Simulation summary

Compound; Space group; Functional; Volume [Å³/atom]
cubic Ga₄Pt₄Ca₃; I-43m, cubic; r²SCAN; 20.7